[r²SCAN (VASP, unrelaxed)] amorphous Ti₀.₆₂(Si,Ge)0.38 contact on Si₀.₅Ge₀.₅ (sample 3) with P in place of the plane-1 Si atom at site 1 (adjacent to 3 Ti, 2 Ge and 1 Si): ΔE_seg (bulk reference) = -1.22 eV, ΔΦ_Bn = -0.176 eV
[HSE06 (VASP, unrelaxed, k points: 2, spin: True)] P_Si at the a-Co₀.₅₀Si₀.₅₀/Si contact (plane 2, site 1, 4 Si neighbours, sample 2): ΔE_seg (bulk reference) = -1.00 eV, ΔΦ_Bn = -0.550 eV
[r²SCAN (our DFT code, on VASP's structure)] Ga_Ge at the a-Ti₀.₅₀(Si,Ge)0.50/Si₀.₅Ge₀.₅ contact (plane 4, site 3, 1 Ge + 3 Si neighbours, sample 4): ΔE_seg (bulk reference) = -0.31 eV, ΔΦ_Bn = 0.527 eV
[HSE06+SOC] carbon replacing silicon at site 3 (surrounded by 1 Ti and 4 Si) in atomic plane 2 of sample 4 of an amorphous Ti₀.₅₀Si₀.₅₀ contact on silicon: ΔE_seg (bulk reference) = 0.14 eV, ΔΦ_Bn = 0.04 eV
[HSE06+SOC] In for Si in plane 1 (site 2, with 1 Ti, 2 Ge and 2 Si as neighbours) at a contact of amorphous Ti0.33(Si,Ge)0.67 on Si0.5Ge0.5, sample 2: ΔE_seg (bulk reference) = -0.81 eV, ΔΦ_Bn = -0.01 eV
[HSE06 (our DFT code, unrelaxed, k points: 2)] As for Ge in the film (site 3, with 1 Ti and 3 Ge as neighbours) at a contact of amorphous Ti0.50(Si,Ge)0.50 on Si0.5Ge0.5, sample 11: ΔE_seg (bulk reference) = -1.16 eV, ΔΦ_Bn = -0.105 eV
[r²SCAN (VASP, unrelaxed, k points: 4)] substitutional boron impurity at the a-Ti₀.₆₂(Si,Ge)0.38-on-Si₀.₅Ge₀.₅ contact (sample 1, atomic plane 3, Si site 2, first shell of 2 Ge and 2 Si): ΔE_seg (bulk reference) = -0.2 eV, ΔΦ_Bn = 0.380 eV
[HSE06+SOC] Se_Ge at the a-Ti₀.₅₀(Si,Ge)0.50/Si₀.₅Ge₀.₅ interface (wide sample 3, plane 1, site 7, neighbors: 3 Ti, 2 Ge, 1 Si): ΔE_seg (bulk reference) = -1.97 eV, ΔΦ_Bn = -0.08 eV
[HSE06+SOC] sample 3 of the Si₀.₅Ge₀.₅/amorphous Ti₀.₃₃(Si,Ge)0.67 junction with Sn in place of Si at site 2 of plane 4 (coordination shell: 4 Si): ΔE_seg (bulk reference) = 0.15 eV, ΔΦ_Bn = -0.033 eV
[HSE06+SOC] P for Si in the film (site 23, with 7 Ti and 2 Si as neighbours) at a contact of amorphous Ti0.50Si0.50 on Si, wide sample 7: ΔE_seg (bulk reference) = -0.7 eV, ΔΦ_Bn = -0.004 eV
[HSE06 (VASP, unrelaxed, k points: 2)] As_Si at the a-Ti₀.₅₀Si₀.₅₀/Si contact (plane 4, site 1, 4 Si neighbours, sample 14): ΔE_seg (bulk reference) = -0.32 eV, ΔΦ_Bn = -0.617 eV
[HSE06 (VASP, unrelaxed, k points: 2)] Ga-doped a-Ti₀.₅₀Si₀.₅₀/Si contact (sample 2, dopant on Si site 5 in the film, coordination 6 Ti + 3 Si): ΔE_seg (bulk reference) = -0.55 eV, ΔΦ_Bn = 0.002 eV
[r²SCAN (VASP, relaxed)] B_Si at the a-Ti₀.₅₀Si₀.₅₀/Si contact (plane 4, site 1, 4 Si neighbours, sample 1): ΔE_seg (bulk reference) = -0.8 eV, ΔΦ_Bn = 0.561 eV, extra volume due to the impurity atom = -12.5 Å3
[r²SCAN (our DFT code, on VASP's structure)] S_Ge on the film side of the a-Ti₀.₅₀(Si,Ge)0.50/Si₀.₅Ge₀.₅ contact (wide sample 3, site 3, neighbors: 4 Ti + 3 Si): ΔE_seg (bulk reference) = -2.17 eV, ΔΦ_Bn = -0.038 eV
[HSE06+SOC] Sn_Si at the a-Ti₀.₅₀Si₀.₅₀/Si interface (wide sample 9, layer 1, site 2, nearest neighbors: 1 Ti, 4 Si): ΔE_seg (bulk reference) = -0.4 eV, ΔΦ_Bn = -0.035 eV
[HSE06+SOC] Sb for Si in plane 4 (site 1, with 3 Ge and 1 Si as neighbours) at a contact of amorphous Ti0.50(Si,Ge)0.50 on Si0.5Ge0.5, sample 7: ΔE_seg (bulk reference) = -0.46 eV, ΔΦ_Bn = -1.278 eV
[r²SCAN (our DFT code, on VASP's structure, spin orbit: False)] indium replacing silicon at site 4 (surrounded by 1 Ti and 4 Si) in atomic plane 2 of sample 15 of an amorphous Ti₀.₅₀Si₀.₅₀ contact on silicon: ΔE_seg (bulk reference) = -1.11 eV, ΔΦ_Bn = 0.122 eV
[r²SCAN (our DFT code, on VASP's structure)] Sn for Si in plane 2 (site 1, with 4 Si as neighbours) at a contact of amorphous Mo0.33Si0.67 on Si, sample 2: ΔE_seg (bulk reference) = -0.1 eV, ΔΦ_Bn = -0.04 eV
[HSE06+SOC] sulfur replacing silicon at site 1 (surrounded by 1 Hf and 4 Si) in atomic plane 1 of sample 4 of an amorphous Hf₀.₅₀Si₀.₅₀ contact on silicon: ΔE_seg (bulk reference) = -1.87 eV, ΔΦ_Bn = 0.02 eV
[r²SCAN (VASP, relaxed, k points: 4)] Al for Si in plane 2 (site 2, with 4 Si as neighbours) at a contact of amorphous Ti0.33Si0.67 on Si, sample 4: ΔE_seg (bulk reference) = -0.54 eV, ΔΦ_Bn = 0.360 eV, extra volume due to the impurity atom = 1.60 Å3
[HSE06 (VASP, unrelaxed, k points: 2)] C-doped a-Ti₀.₅₀(Si,Ge)0.50/Si₀.₅Ge₀.₅ contact (sample 13, dopant on Ge site 3 of the film, next to 5 Ti, 1 Ge and 1 Si): ΔE_seg (bulk reference) = -0.08 eV, ΔΦ_Bn = -0.037 eV
[HSE06+SOC] S_Si at the a-Ti₀.₅₀Si₀.₅₀/Si contact (plane 2, site 1, 4 Si neighbours, sample 19): ΔE_seg (bulk reference) = -2.37 eV, ΔΦ_Bn = -0.360 eV
[r²SCAN (our DFT code, on VASP's structure, spin orbit: False)] B_Si at the a-Hf₀.₅₀Si₀.₅₀/Si contact (plane 4, site 2, 4 Si neighbours, sample 1): ΔE_seg (bulk reference) = -0.37 eV, ΔΦ_Bn = 0.840 eV
[r²SCAN (our DFT code, on VASP's structure, k points: 3, spin orbit: False)] antimony impurity occupying silicon site 8 in plane 5, surrounded by 4 Si, at an amorphous Ti₀.₅₀Si₀.₅₀ contact on silicon (wide sample 1): ΔE_seg (bulk reference) = -0.27 eV, ΔΦ_Bn = -0.361 eV